Calculated properties

compound  symmetry  method  result
orthorhombic indium oxychloride  Pmmn  hybrid DFT (HSE06)  calculated E<sub>g</sub> (direct) 4.28 eV; calculated E<sub>g</sub> (with SOC) 4.01 eV
monoclinic BMnNa<sub>3</sub>O<sub>7</sub>P  P2<sub>1</sub>/m  r2SCAN+U  formation energy per atom -2.41 eV atom⁻¹
Sr4PdAu  C2/c  r2SCAN+rVV10  occupation n_4d per Pd atom 9.8; barycentre of the filled part of the Pd 4d band referenced to the Fermi energy -2.90 eV; occupation n_5d per Au atom 9.9; barycentre of the filled part of the Au 5d band referenced to the Fermi energy -4.93 eV
orthorhombic Hf<sub>2</sub>Sc<sub>3</sub>Zn<sub>3</sub>  Immm  DFT (r2SCAN)  reflectivity at 450 nm 50 %; reflectivity at 550 nm 51 %; reflectivity at 633 nm 51 %; reflectivity at 650 nm 51 %
Nb4Mn5Al  P4/mmm  DFT (r2SCAN)  Bader partial charge averaged over Nb sites 0.65 e; Bader partial charge averaged over Mn sites -0.58 e; Bader partial charge averaged over Al sites 0.32 e
rhombohedral Ru<sub>4</sub>Ti<sub>3</sub>Zn  R-3m  DFT (r2SCAN)  real part of the relative permittivity at 633 nm 23; imaginary part of the dielectric function at 633 nm 33
monoclinic I<sub>4</sub>MgSn  C2/m  r2SCAN+rVV10  calculated band gap E<sub>g</sub> 2.28 eV
triclinic Cl<sub>6</sub>MnPdTl  P1  r2SCAN+U+rVV10  saturation magnetization 0.19 T